First-principles data

Calculations on Mo on In's site in zinc-blende InAs [F-43m] (charge +1, 2 unpaired electrons) with HSE06 yield a Mo-As bond length (4 nearest As atoms) of 2.49 Å and a force constant k of the Mo–As stretch (4 nearest As atoms) of 7.1 eV/Å².